Simulation summary

formula  system  functional  remark  result
α-cristobalite SiO2(101) with 4.9 single silanols per nm²  Si atom (in C2H8NSi; bonded to 2 H and N, and to O of the surface) of the adsorbed product of the step O-SiH(NMe2)2* → O-SiH2(NMe2)* + MeN=CH2 (earlier: SiH(NMe2)3 binds at O-H and loses NMe2 as HNMe2), coverage 0.61 per nm²  r2SCAN ΔSCF on r2SCAN+rVV10 geometries  its lab check passed, but had no case like this; the product may have lower forms  Si 2p3/2 XPS binding energy referred to the vacuum level of the surface before adsorption and calibrated to a single measured peak 107.55 eV; E_B(Si 2p3/2) − E_B(substrate Si 2p3/2) -1.09 eV; Si 2p3/2 core-level shift excluding final-state screening, relative to the same line of the substrate -0.98 eV; final-state contribution to the Si 2p3/2 core-level shift relative to the substrate peak -0.11 eV
bare NiSi(010), in the setting Pnma, whose b is the shortest axis  surface Si atom (bonded to 4 Ni and Si, and to Br of the adsorbate; 0.1 Å above the adsorbate-free surface's top heavy atom) beside reacted SiBr4 (split into Br3Si (on Ni and Si) and Br (on Si)), coverage 0.89 per nm²  r2SCAN ΔSCF on r2SCAN+rVV10 geometries  its lab check passed, but had no case like this; the thin slab distorts; the surface is metastable, as it has a lower form; other products may be lower  Si 2p3/2 binding energy (referenced to the Fermi level, calibrated to one measured line) 99.78 eV; E_B(Si 2p3/2) − E_B(substrate Si 2p3/2) 0.21 eV; Si 2p3/2 core-level shift excluding final-state screening, relative to the same line of the substrate 0.15 eV; final-state contribution to the Si 2p3/2 core-level shift relative to the substrate peak 0.06 eV
bare Ru(0001)  Si atom (bonded to C and 3 Cl) of intact adsorbed Si(nPr)Cl3, coverage 0.99 per nm²  RPBE ΔSCF on r2SCAN+rVV10 geometries  its lab check passed, but had no case like this; at best metastable, as a reacted form is lower  Si 2p3/2 binding energy (referenced to the Fermi level, calibrated to one measured line) 102.55 eV
bare C54-TiSi2(001)  surface Si atom (bonded to 4 Ti and 3 Si, and to Si of the adsorbate; level with the adsorbate-free surface's top heavy atom) beside reacted SiH2(NHtBu)2 (split into C8H21N2Si (on Si and Ti) and H (on Si)), coverage 0.64 per nm²  r2SCAN ΔSCF on r2SCAN+rVV10 geometries  its lab check passed, but had no case like this; the thin slab distorts; the surface is metastable, as it has a lower form; other products may be lower  Si 2p3/2 binding energy (referenced to the Fermi level, calibrated to one measured line) 99.22 eV; E_B(Si 2p3/2) − E_B(substrate Si 2p3/2) 0.24 eV; Si 2p3/2 core-level shift excluding final-state screening, relative to the same line of the substrate 0.24 eV; final-state contribution to the Si 2p3/2 core-level shift relative to the substrate peak 0.00 eV
Si(111) slab with every first-layer Si singly terminated by H  surface Si atom (bonded to 3 Si, and to O of the adsorbate; level with the adsorbate-free surface's top heavy atom) beside reacted acetic acid (turned into C2H5O2 (with H from the slab, on Si)), coverage 0.87 per nm²  HSE06 ΔSCF on r2SCAN+rVV10 geometries  other products may be lower  Si 2p3/2 XPS binding energy referred to the vacuum level of the surface before adsorption and calibrated to a single measured peak 104.85 eV; E_B(Si 2p3/2) − E_B(substrate Si 2p3/2) 0.79 eV
p(2×1)-O/Mo(110) (0.5 ML, threefold hollow)  Si atom (in F3Si; bonded to 3 F, and to O of the surface) of reacted SiF4 (split into F3Si (on O) and F (on Mo)), coverage 0.89 per nm²  RPBE ΔSCF on r2SCAN+rVV10 geometries  its lab check passed, but had no case like this; other products may be lower  Si 2p3/2 binding energy (referenced to the Fermi level, calibrated to one measured line) 103.92 eV
clean h-La₂O₃(0001) surface  Si atom (in C3H9Si; bonded to 3 C, and to O of the surface) of the adsorbed product of the step SiMe3(NMe2) → SiMe3* + NMe2*, coverage 0.83 per nm²  r2SCAN ΔSCF on r2SCAN+rVV10 geometries  its lab check passed, but had no case like this; the product may have lower forms; a little less sure, as it converged slowly  Si 2p3/2 XPS binding energy referred to the vacuum level of the surface before adsorption and calibrated to a single measured peak 105.43 eV
clean (0001) face of Al₂O₃ in the alpha phase  Si atom (bonded to 3 H and N, and to O of the surface) of intact adsorbed trisilylamine, coverage 0.73 per nm²  r2SCAN ΔSCF on r2SCAN+rVV10 geometries  its lab check passed, but had no case like this; at best metastable, as a reacted form is lower  Si 2p3/2 XPS binding energy referred to the vacuum level of the surface before adsorption and calibrated to a single measured peak 107.01 eV